DFT results

Ba3Ti4O9 in #5; r²SCAN+U; Ba 5p orbital occupancy per atom: 5.8; VBM-referenced center of mass of the occupied Ba 5p partial DOS: -13.49 eV; Ti 3d orbital occupancy per atom: 2.2; VBM-referenced center of mass of the occupied Ti 3d partial DOS: -3.47 eV; O 2p orbital occupancy per atom: 5.1; VBM-referenced center of mass of the occupied O 2p partial DOS: -4.75 eV